DFT results

formula  space group  case  theory  remark  ΔE_sub [eV]
tetragonal Ga5AlSn  P4/mmm, #123  lead substitutional on tin, 1 in 4  HSE06  doubtful: it includes the strain energy of another functional's geometry  0.02
triclinic In5Ga3P5Sb3  P1, #1  cadmium substitutional on gallium (site 2 of 3), 1 in 6  LDA  doubtful: it includes the strain energy of another functional's geometry  0.91
Ba2GeAs2  P21/c  Si substituting for As (site 2 of 2), 1 in 16  r2SCAN+D3(BJ)-ATM  doubtful: it includes the strain energy of another functional's geometry  2.20
orthorhombic SnGe2Si5  Amm2, #38  lead substitutional on tin, 1 in 4  PBEsol  -  0.79
trigonal dicesium plutonium hexachloride  P-3m1, #164  selenium substitutional on chlorine, 1 in 18  MS1  doubtful: it includes the strain energy of another functional's geometry  2.29
Cu2ZnSnS4  I-42m  Ta substituting for Zn, 1 in 4  PET-OMAD-S (machine-learned potential)  -  0.91
Ta3RuSe8  Cm  As substituting for Se (site 2 of 4), 1 in 16  optB88-vdW  doubtful: it includes the strain energy of another functional's geometry  1.56
monoclinic Sr2ZnIn2  C2/m, #12  magnesium substitutional on zinc, 1 in 6  MACE-MPA-0 (machine-learned potential)  -  0.18
monoclinic Hf3TiSe6Te2  P2/m, #10  iodine substitutional on selenium (next to 3 Hf), 1 in 24  optB88-vdW  doubtful: it includes the strain energy of another functional's geometry  0.25
tetragonal Nb2Ni2GeSi  P4mm, #99  tantalum substitutional on niobium (next to 4 Ge, 4 Nb, 4 Ni and 1 Si), 1 in 8  MACE-MPA-0 (machine-learned potential)  -  0.30
tetragonal CsZn4P3  P4/mmm, #123  barium substitutional on cesium, 1 in 4  r²SCAN  doubtful  -0.67
AgBC4N4  P-43m  As substituting for C, 1 in 16  SevenNet-l3i5+D3(BJ) (machine-learned potential)  -  3.25